crystal & symmetry & case & theory & remark & result \\
\hline
rhombohedral Bi2Se3 & R-3m & interstitial Au & DD-RSH-CAM & a lower state may be missing; a further charge may be stable; this method missed its lab check & upper limit of the stable charge-state range 1 e; lowest stable defect charge state 0.00 e \\
HfS2 (P-3m1) with P on 5.56% of the S sites (1.7×10²¹ cm⁻³) & - & ordered uncharged dopants in a bulk layered crystal, r2SCAN+rVV10-optimized lattice of the undoped material, spin-orbit effects ignored & HSE06 on r2SCAN+rVV10 geometries & not checked against measurements & doping-induced conduction band edge shift (aligned at the host cores) 0.041 eV; unfolded weight at the conduction band edge E$_c$ 97 %; CBM weight on P 2.1 %; difference in conduction band edge energy between spin channels (minority minus majority) 0.049 eV \\
monoclinic HfO2 & P21/c & Y on Hf's site next to interstitial Li, charge -1, spin 1/2, about C1 symmetry, nucleus: Hf with 7 O at 2.05 to 2.26 Å, 5.62 Å from the atom with the most spin & DD-PBE0 on HSE06 geometries & hardly checked against measurements for such a metal; this charge is never the stable one; the orbital term is left out, and may be large; the isotropic part lacks core polarization & A$_{iso}$(¹⁷⁷Hf) 18.0 MHz; ¹⁷⁷Hf dipolar HFC A$_{dip}$ (A∥ = A$_{iso}$ + 2A_dip) -0.45 MHz \\
Al$_3$Ni$_2$ & P$\bar{3}$m1 & Sn diffusion via vacancies, substitutional on the Al site, paired with V_Al & optB86b-vdW on r2SCAN geometries & not checked against measurements; an upper bound; activation energies built on it missed their lab check & migration energy in the (001) plane 1.16 eV; upper-bound activation energy for migration in three dimensions 1.65 eV; highest transition-state energy among the impurity hops, referenced to the ground-state impurity–vacancy complex 0.78 eV \\
corundum (Al$_2$O$_3$) & - & Hf–N complex (Hf$_\text{Al}$–N$_\text{O}$), charge -1, spin 1/2, about C1 symmetry, nucleus: N with 3 Al at 1.82 to 1.92 Å and 1 Hf at 2.05 Å, part of the defect, 2.05 Å from the atom with the most spin & HSE06 & - & ¹⁴N isotropic hyperfine coupling constant -1.03 MHz; nitrogen-14 anisotropic hyperfine parameter (A∥ − a)/2 0.31 MHz; ¹⁴N quadrupole coupling constant e²qQ/h -1.32 MHz; η$_{EFG}$ 0.36; atomic spin population (Voronoi partitioning) 0.000 electrons; s-orbital spin population in the atom's PAW sphere -0.001 electrons \\
a bilayer of α-In2Se3-type In2S3 (fourfold side down) on α-In2Se3-type In2S3 (fourfold side up) in AcBbA BcCaB stacking & - & under a vertical pressure of 4 GPa, sites lettered from the bottom, anions in capitals & LDA & not checked against measurements; a layer's own planes slip at some shifts, so it may keep its form only by symmetry & E$_{VBM}$ − E$_{vac}$ (top side) -7.206 eV; conduction band edge E$_c$ relative to the vacuum level on the upper side -6.245 eV \\
amorphous In-Zn mixed oxide with a molar In-to-Zn ratio of 1:5 & - & Zn atom (neighbours O at 1.90, 1.92, 1.95 and 2.33 Å; nearest metal Zn at 2.81 Å; 2.64 Å from the defect) at an O vacancy (charge +2; the missing O was bonded to 2 In and 2 Zn; nearest metals In at 2.4 Å, In at 2.5 Å, Zn at 2.6 Å, Zn at 2.6 Å and Zn at 3.4 Å) & HSE06 ΔSCF on r2SCAN geometries & not checked against measurements; a learned potential made the glass; without the cell's charged background, about 0.2 eV higher per unit of positive charge & Zn 2p XPS binding energy shift vs. the mean over Zn atoms in the defect-free film 0.42 eV \\
β-Ga$_2$O$_3$ & C2/m & Zn–Li complex (Zn$_\text{Ga}$–Li$_\text{i}$), charge +2, spin 1, on the Ga site with 4 O at a mean 1.84 Å, about Cs symmetry, nucleus: O with 1 Li at 1.89 Å and 2 Ga at 1.89 to 2.02 Å, with the most spin, mean of 2 alike & DD-PBE0 on HSE06 geometries & - & isotropic ¹⁷O hyperfine constant A$_{iso}$ -37.0 MHz; electron–nuclear dipolar coupling constant T for ¹⁷O (A∥ = A$_{iso}$ + 2T) -60.5 MHz; eQV_zz/h at the ¹⁷O nucleus -12.1 MHz; atomic spin population (Voronoi partitioning) 0.786 electrons \\
amorphous Ga-Zn mixed oxide with a molar Ga-to-Zn ratio of 2:1 & - & Ga atom (bonded to 5 O; 2.38 Å from the defect) at interstitial H (charge +1; as a hydroxyl; nearest metals Ga at 2.4 Å, Ga at 2.5 Å, Zn at 2.5 Å, Ga at 2.6 Å and Ga at 3.4 Å) & LAK on r2SCAN geometries & such values missed their lab check; a learned potential made the glass; includes a lasting rearrangement of the glass & ⁷¹Ga C_Q 11.8 MHz \\
RuSi & Pm$\bar{3}$m & Mo at the Ru position (Mo$_\text{Ru}$) & optB86b-vdW on r2SCAN geometries & not checked against measurements; may not be converged with the cell's size & defect formation energy of dissolved Mo, chemical potentials fixed by bulk Mo and bulk Ru 0.64 eV \\
β-phase Si$_3$N$_4$ (0001) surface with areal densities of 6.0 NH$_2$/nm² and 6.0 NH/nm² & - & band of the Mo-N stretch of N bonded to Mo and Si (mixed with the Si-N stretch of N bonded to Mo and Si; twist of NH2 bonded to two Si; one mode per cell) at the reacting site before the step N-MoCl4* + NH3 → N-MoCl3(NH2)* + HCl (earlier: MoCl5 binds at N-H and loses Cl as HCl; one surface proton had also moved), lateral cell size 1.5 nm² & rev-vdW-DF2 & such values missed their lab check in r2SCAN+rVV10 & harmonic frequency 1058 1/cm \\
Ru & P63/mmc & cleavage through a sheet of Te on Ru sites in the (0001) plane, 3.95 Te per nm² or 1 per 4 primitive cells of the plane, neutral cell, cut between atomic planes 2.13 Å apart & PBEsol on rescaled r2SCAN geometries & not checked against measurements & W$_{sep}$(with Te) − W$_{sep}$(pure) per Te atom for rigid cleavage -2.50 eV; rigid-block cohesive strength estimated at the separation of maximum traction in r2SCAN 32.4 GPa; peak traction change Δσ$_{max}$/σ$_{max}$,0 relative to the pure crystal (estimated at the r²SCAN peak opening) -23.0 % \\
gas-phase ion-pair formation e⁻ + YCp2H → YCp2⁺ + H⁻ + e⁻ & - & - & PBE0-D3(BJ)//ωB97X-D3(BJ) & not checked against measurements & thermodynamic threshold energy at 0 K 7.18 eV \\
silicon dangling bond back-bonded to three silicon atoms near the interface of Al$_2$O$_3$ with Si(001) & - & 0.5 Å into the Si from interface 2, the lower (001) face of Si against Al2O3, total charge 0, reaction: Si• + HF → Si-F + H & r2SCAN+rVV10 & one path at one site in one model; an end point may not be fully relaxed; not checked against measurements & reaction energy ΔE$_r$ with non-interacting reactants and non-interacting products 0.03 eV \\
amorphous Ga-Zn mixed oxide with a molar Ga-to-Zn ratio of 1:2 & - & O atom (bonded to 1 Ga and 2 Zn; 3.69 Å from the defect) at an O vacancy (charge +2; the missing O was bonded to 1 Ga and 2 Zn; nearest metals Zn at 1.7 Å, Ga at 2.6 Å, Zn at 3.1 Å, Zn at 3.2 Å and Ga at 3.3 Å) & LAK on r2SCAN geometries & such values missed their lab check; a learned potential made the glass & ¹⁷O quadrupolar coupling constant C_Q 4.41 MHz \\
pseudomorphic Al0.25Ga0.75N on GaN(0001) & - & N atom (bonded to 1 H at 1.00 Å and 3 Ga at 1.95 to 1.96 Å; bonded to the added H; 3.8 Å into the GaN from the interface at the N face (000-1) of GaN) at interstitial H (charge +1; 2.8 Å into the GaN from the interface at the N face (000-1) of GaN) in a stack & HSE06 ΔSCF & atoms' shifts narrowly missed their lab check; one small model of the interface; the alloy is an ordered stand-in & N 1s binding energy minus its average over interior sites of the GaN without the defect 1.24 eV \\
substrate-free ZrO$_2$ film 2 cation layers thick, cut parallel to the (110) plane of the tetragonal P42/nmc crystal & - & Miller indices based on a 3.6 × 3.6 × 5.2 Å unit cell, relaxed in-plane lattice constants, areas taken before relaxation, unpassivated & HSE06 on r2SCAN+rVV10 geometries & not checked against measurements; the film left that phase as it relaxed, and what it became depends on the search & surface excess energy per unit area relative to the parent crystal, averaged over both sides 0.571 J/m^2; E$_{rel}$ (reference: bulk monoclinic P21/c) 566.4 meV per cation; size of the vacuum-level shift from one face to the other 0.00 eV \\
gaseous Cr(C6H6)(CO)2 & - & name: (benzene)dicarbonylchromium & binary-encounter-Bethe (BEB) theory on Hartree-Fock orbitals with an ωB97M-V threshold & not checked against measurements; a ground state's spin is unsure & electron-impact ionization rate constant (Maxwellian EEDF, T$_e$ = 2 eV) 1.4e-15 m³/s; electron-impact ionization rate constant (Maxwellian EEDF, T$_e$ = 3 eV) 6.4e-15 m³/s; electron-impact ionization rate constant (Maxwellian EEDF, T$_e$ = 5 eV) 3e-14 m³/s; electron-impact ionization rate constant (Maxwellian EEDF, T$_e$ = 10 eV) 1.4e-13 m³/s \\
GaP & - & V$_\text{Ga}$-mediated Sn$_\text{Ga}$ diffusion, path: the lowest for long-range travel, charge -2 & r²SCAN & a rival form or path lies close; not checked against measurements & migration volume (positive if pressure raises the barrier) 1.0 Å^3; lowest slope of migration energy vs. tensile biaxial strain in the (001) plane among hop orientations -72 meV/%; maximum ∂E$_m$/∂ε$_{biax}$ over orientations, (001) plane, tensile strain positive 89 meV/%; (∂E$_m$/∂ε)_min over orientations, uniaxial stress along [110], tension positive -37 meV/%; (∂E$_m$/∂ε)_max over orientations, uniaxial stress along [110], tension positive 62 meV/% \\
zinc interstitial in amorphous MgSiO$_3$ & - & net charge +1, mean of per-cell minimum-energy sites & r²SCAN & this method missed its lab check; a learned potential made the glass & shortest interatomic distance from Zn 2.05 angstrom \\
antipolar orthorhombic Pbca ZrO$_2$ with a thulium cation fraction of 12.5% and a compensating oxygen-vacancy concentration of 3.12% of O sites & - & zero pressure, one Zr$_{28}$Tm$_4$O$_{62}$ SQS & r2SCAN+rVV10 & not checked against measurements & energy relative to the polar orthorhombic Pca2_1 phase -10.4 meV per formula unit \\
Ta4N5 & I4/m & Sn on N's site, the lowest of the inequivalent sites & PBEsol on r2SCAN geometries & not checked against measurements & Sn impurity formation energy, referenced to bulk Sn and N$_2$ 6.93 eV \\
CoCp2 adsorbed on bare Cu2O(111) & - & associative (non-dissociative) adsorption at 0.81 nm⁻² & ωB97M-V//r2SCAN+rVV10 & not checked against measurements; partly dissociated, with a bond stretched by over 18%; a dense layer's value rather than a lone molecule's; the surface is metastable, as it has a lower form & E$_{slab}$+ads − E$_{slab}$ − E$_{ads}$,free -1.69 eV \\
C-type Y$_2$O$_3$ & - & Sc at the Y position (Sc$_\text{Y}$), charge +1, spin 1/2, on the Y site with 6 O at a mean 2.28 Å, about C1 symmetry, nucleus: O with 1 Sc at 2.18 Å and 3 Y at 2.27 to 2.38 Å, 2.85 Å from the atom with the most spin & HSE06 & - & isotropic ¹⁷O hyperfine constant A$_{iso}$ -7.71 MHz; electron–nuclear dipolar coupling constant T for ¹⁷O (A∥ = A$_{iso}$ + 2T) -10.3 MHz; eQV_zz/h at the ¹⁷O nucleus 1.38 MHz; η$_{EFG}$ 0.75; atomic spin population (Voronoi partitioning) 0.060 electrons; s-orbital spin population in the atom's PAW sphere 0.001 electrons \\
hexagonal La2O3 & P-3m1 & Cr on La's site, net spin 0 μB at charge +3 and 1 μB at charge +2 & HSE06 & the host also self-traps holes; such barriers missed their lab check, and real ones can be far lower & ΔE$_b$ for hole capture, q = +2 (classical, from potential energy curves along the configuration coordinate) 0.01 eV; Marcus barrier for hole capture in charge state +2 0.01 eV \\
amorphous In-Zn mixed oxide with a molar In-to-Zn ratio of 1:1 & - & O atom (bonded to 3 In; 2.84 Å from the defect) at an O vacancy holding two H (charge 0; as two H on metals; the missing O was bonded to 3 In and 1 Zn; nearest metals Zn at 1.9 Å, In at 2.1 Å, In at 2.2 Å, In at 2.8 Å and In at 3.0 Å) & LAK on r2SCAN geometries & such values missed their lab check; a learned potential made the glass & ¹⁷O quadrupolar coupling constant C_Q 3.34 MHz \\
reaction Ni(CH2CHCH2)(Cp)* → Ni(cyclo[CCHCHCHCH])(CH2CHCH2)* + H* on Ni/Si-terminated NiSi(111) precovered with 3.5 CH3 per nm² & - & simulation cell of 1.16 nm² in the surface plane & harmonic transition-state theory on rev-vdW-DF2 & this method missed its lab check on clean surfaces' barriers; the barrier may be far too high, as the path may not begin at the reactant's lowest pose; the layer rearranges into a higher form than its reference, and a lower one may exist; may be too fast, as any rise to the separated fragments isn't counted & log10 γ (reaction probability per gas-phase collision with the surface, no blocking by the layer, 300 °C) -5.2 \\
added sulfur atom in amorphous Ru$_{50}$Ta$_{50}$ & - & in one cell, at the highest saddle of the easiest endless path, with nearby atoms Ru 2.25, Ta 2.30, Ta 2.35, Ta 2.37, Ru 2.38, Ta 2.71 Å away, without zero-point energy & RPBE on rescaled r2SCAN geometries & not checked against measurements; for H in metallic glasses such barriers are mostly above the measured ones; a learned potential made the glass & permeation activation energy (per atom, referenced to gas-phase triplet S$_2$) 0.78 eV; diffusion activation energy 2.45 eV \\
acetylacetone (enol) adsorbed on α-cristobalite SiO2(101) with 4.9 OCH3 per nm² & - & associative (non-dissociative) adsorption at 0.61 nm⁻² & rev-vdW-DF2//r2SCAN+rVV10 & not checked against measurements; distant slab atoms move, so it may depend on the cell's size & E$_{slab}$+ads − E$_{slab}$ − E$_{ads}$,free -0.39 eV \\
ZnS(110) (B3 structure) with a partially dissociated H$_2$S layer (1:1 with surface Zn, one-third present as SH + H) & - & band of the Mo-S stretch of S bonded to Mo and Zn (one mode per cell) at the reacting site after the step S-H* + MoO2Cl2 → S-MoO2Cl* + HCl, lateral cell size 1.2 nm² & r2SCAN+rVV10 & the product may have lower forms & harmonic frequency 460 1/cm; vibrational wavenumber in the harmonic approximation with hydrogen exchanged for deuterium 463 1/cm \\
amorphous In-Ga-Zn-O (In:Ga:Zn = 1:2:1) & - & metal with a share of the trapped electrons at an O vacancy holding one H (charge -1; with two electrons trapped on metals) & r²SCAN & such values missed their lab check; a learned potential made the glass; some sites may ionize in a larger cell; some sites aren't minima in HSE06; some sites include a lasting rearrangement of the glass; most sites are probably less stable than at charge +1 & mean absolute ⁷¹Ga quadrupolar coupling constant C_Q over 21 sites where that atom is Ga 21.4 MHz; smallest magnitude of the ⁷¹Ga quadrupole coupling constant C_Q over 21 sites where the metal is Ga 6.5 MHz; maximum absolute ⁷¹Ga quadrupolar coupling constant C_Q among 21 sites where that atom is Ga 33.2 MHz; site-to-site variation (1σ) in the magnitude of the ⁷¹Ga nuclear quadrupole coupling constant C_Q among 21 gallium sites 8.1 MHz \\
HfZrO4 & Pc & interstitial N, net spin 1 μB at charge +4 and 0 μB at charge +3, in a metastable form at charge +3 & HSE06 & one charge is never the lowest (negative U); an unsure charge correction; such energies were too low in their lab check & vertical luminescence energy for conduction-band electron capture, initial defect charge +4 3.04 eV \\